Q: What does TASK on r2SCAN geometries give for Hf-substituted GaAs (F-43m, 3.12% Hf occupancy on the Ga site, 6.9×10²⁰ cm⁻³) (regularly spaced neutral dopants, constrained to the pristine r2SCAN cell, no SO coupling) (remark: not checked against measurements)?
A: The average energy of the spin-minority Hf d-derived level within the conduction band, referenced to the valence-band maximum is 2.56 eV, the lower edge of the minority-spin Hf d resonance in the conduction band relative to the valence band maximum is 2.32 eV, the highest energy of the minority-spin Hf d-like states in the conduction band above the top of the valence band is 2.76 eV, the occupancy of the minority-spin Hf d resonance in the conduction band is 0.0 % and the fraction on the hafnium atom of the minority-spin Hf d level in the conduction band is 37 %.